Simulation summary

the orthorhombic AgPS (100) surface (space group Pnma, No. 62) (11.8 Å thin film) was studied in optB88-vdW, where its ionization energy equals 4.7 eV. Within PBEsol, the monoclinic CoVO₄ (001) surface (space group C2/m, No. 12) (17.8 Å thin film) is found to have an ionization energy of 5.8 eV. Within PBEsol, the monoclinic InGaAl₂O₆ (001) surface (space group C2/c, No. 15) (5.2 Å thin film) is found to have an ionization energy of 6.7 eV. A 2D slab of HfZr₂S₆ was studied in MS1, where its ionization energy equals 6.7 eV. the monoclinic InGa₃N₂Sb₂ (010) surface (space group Cm, No. 8) (5.7 Å thin film) was studied in HSE06, where its ionization energy equals 5.3 eV. The (110) surface of Cs5F4Cl (space group C2/m) (8.1 Å film) was studied in r2SCAN+SOC, where its ionization energy equals 5.5 eV. Within LDA, the (010) surface of Y2ScN3 (space group Immm) (9.5 Å film) is found to have an ionization energy of 3.6 eV. Within HSE06, the tetragonal BaCuBi (110) surface (space group I4₁md, No. 109) (5.0 Å thin film) is found to have an ionization energy of 3.7 eV.